Calculated properties

Pt on Cd2SeTe (001) was studied in r2SCAN, where its interface energy equals 0.449 J/m².
Within r2SCAN, Tm on Ga2AsSb (110) is found to have an interface energy of -3.14 J/m².
Within r2SCAN, Re on InP(001) is found to have an interface energy of 0.857 J/m².
Within r2SCAN, Cr on CdSe(10-10) is found to have an interface energy of 1.54 J/m².
Within r2SCAN, Mo on Ga2AsP (001) is found to have an interface energy of 1.10 J/m².
Within r2SCAN, AuGa2 on Ga2AsP(110) is found to have an interface energy of 0.783 J/m².
Within r2SCAN, Rh2Ge on Ge (111) is found to have an interface energy of 0.517 J/m².
Pb on GaAs (110) was studied in r2SCAN, where its interface energy equals 0.674 J/m².
HfSi on Ga2AsSb (001) was studied in r2SCAN, where its interface energy equals 0.658 J/m².
Ag on InP (110) was studied in r2SCAN, where its interface energy equals 0.813 J/m².
Within r2SCAN, Pt2Si on Ga2AsP(001) is found to have an interface energy of 0.540 J/m².
Ta on Ge(110) was studied in r2SCAN, where its interface energy equals 0.945 J/m².
Within r2SCAN, Tb on Ga2AsSb (001) is found to have an interface energy of -3.72 J/m².
Within r2SCAN, ZrGe on Si (110) is found to have an interface energy of -0.193 J/m².
Tm on AlGaSb2 (110) was studied in r2SCAN, where its interface energy equals -1.98 J/m².
Sc3Si5 on GaAs (001) was studied in r2SCAN, where its interface energy equals 0.331 J/m².
Within r2SCAN, Pt on InGaP2 (110) is found to have an interface energy of -1.47 J/m².
TaSi2 on CdZnTe2 (001) was studied in r2SCAN, where its interface energy equals 1.55 J/m².
Os on ZnTe (001) was studied in r2SCAN, where its interface energy equals 2.13 J/m².
Y on CdZnTe2 (001) was studied in r2SCAN, where its interface energy equals -2.21 J/m².
Within r2SCAN, BaGe on Si (001) is found to have an interface energy of 0.295 J/m².
Within r2SCAN, Ru on AlGaAs2 (001) is found to have an interface energy of 1.42 J/m².
Within r2SCAN, Be on BP (001) is found to have an interface energy of 2.00 J/m².
V3Si on GaP (001) was studied in r2SCAN, where its interface energy equals 0.211 J/m².
Within r2SCAN, MoSi2 on Si(111) is found to have an interface energy of 1.71 J/m².
Sn on AlGaSb2 (001) was studied in r2SCAN, where its interface energy equals 0.178 J/m².
Zr on ZnSe (001) was studied in r2SCAN, where its interface energy equals -0.797 J/m².
TiN on AlGaAs2 (110) was studied in r2SCAN, where its interface energy equals 1.75 J/m².
TiSi on SiGe (110) was studied in r2SCAN, where its interface energy equals 1.53 J/m².
Cr3Si on AlGaSb2(001) was studied in r2SCAN, where its interface energy equals 2.07 J/m².
Within r2SCAN, Lu5Si3 on Ge (001) is found to have an interface energy of 0.131 J/m².
Within r2SCAN, Ni2Si on Ga2AsP (001) is found to have an interface energy of 1.46 J/m².